{"formula": "HfSiO4", "sg": "I4_1/amd", "case": "Hf vacancy defect (Vac_{Hf}), charge +1, spin 1/2, about C1 symmetry, nucleus: O with 1 Si at 1.70 Å and 1 Hf at 2.34 Å, with the most spin", "xc": "HSE06", "remark": "the state is in doubt", "isotropic hyperfine interaction with the oxygen-17 nucleus [MHz]": -42.6, "axial component of the ¹⁷O hyperfine tensor, (A∥ − A_iso)/2 [MHz]": -130, "¹⁷O C_Q [MHz]": -14.4, "quadrupolar asymmetry parameter η_Q": 0.33, "site spin magnetisation (Voronoi-cell integration) [electrons]": 0.876, "l = 0 projected spin population in the atom's PAW sphere [electrons]": 0.012}
{"formula": "the aqueous cleavage of the Ge-H bond of Ge(GeH3)2F-H (a cluster model of germanium) by water", "case": "3 further explicit waters, in pure water, associative path", "xc": "ωB97M-V/SMD//B3LYP-D4", "remark": "this method missed its lab check; no saddle was found, so a constrained structure stands in for it", "ΔG_TS1 relative to the sum of the isolated reactants (Ge–O bond making, T = 25 °C) [kJ/mol]": 23.5}
{"formula": "NiSi2", "sg": "Fm-3m", "case": "freestanding 4.97 nm thick membrane with (111) surface orientation, made, 48 atomic layers, both faces Si-terminated and cut 0.78 Å above the next Ni layer, 300 K, current along [10-1]", "xc": "PBEsol on rescaled r2SCAN geometries", "remark": "not checked against measurements", "ballistic conductance normalised to width [G₀/nm]": 32.0, "ballistic Landauer conductance per cross-sectional area G/A [×10¹⁵ S/m²]": 0.497, "bulk-normalized ballistic conductance per area": 0.852, "conductivity normalised by its bulk value at the same constant τ": 0.657}
{"formula": "gas-phase dissociative ionization e⁻ + SnMe3(NHMe) → SnMe3 + NHMe⁺ (rearranged) + 2 e⁻", "xc": "B2GP-PLYP-D3(BJ)//ωB97X-D3(BJ)", "remark": "not checked against measurements", "0 K thermochemical threshold energy [eV]": 8.93}